DFT results

With PBEsol, we obtain for a two-dimensional crystal of MoO6TeZn (in the unit cell of CdTeMoO6) a VBM depth below vacuum of 7.94 eV.
With PBE, we obtain for a two-dimensional crystal of AlN2P (biaxial in-plane strain ε = -0.8%) a CBM depth below vacuum of 4.34 eV.